With transition-state theory on ωB97M-V//r²SCAN+rVV10, we obtain for the reaction O-Sb(OEt)2* + H → O-Sb(OEt)* + EtOH (ligand's removal by a hydrogen atom; following O-H* + Sb(OEt)3 → O-Sb(OEt)2* + EtOH; the grafted Sb is bonded to one O of the surface) on hydroxylated α-cristobalite SiO2(101) with 4.9 single silanols per nm² (surface supercell of 1.63 nm²) (remark: not checked against measurements; a lower path may exist) a log10(rate/s⁻¹) per free site from the gas at 1 Torr, 100 °C of -5.2, a log10(rate/s⁻¹) per free site from the gas at 1 Torr, 200 °C of -3.1, a log10(rate/s⁻¹) per free site from the gas at 1 Torr, 300 °C of -1.7 and a log10(rate/s⁻¹) per free site from the gas at 1 Torr, 400 °C of -0.8.
With transition-state theory on RPBE//r²SCAN+rVV10, we obtain for the etch step (*Ge)2(*GeI)GeI + HI(g) → (*Ge)(*GeI)GeI2 + *GeH (HI breaking the Ge-Ge back bond) on I-terminated Ge(100)-(2×1) (one I per dimer atom) (in-plane cell area of 1.28 nm²) (remark: r2SCAN+rVV10 missed its lab check on barriers; a higher saddle may lie on the way; a lower path may exist) a log10(r/s⁻¹) for barrier crossing per vacant site from the gas at 1 Torr and 25 °C of -47.3, a log10(r/s⁻¹) for barrier crossing per vacant site from the gas at 1 Torr and 250 °C of -25.7 and a log10(r/s⁻¹) for barrier crossing per vacant site from the gas at 1 Torr and 600 °C of -14.1.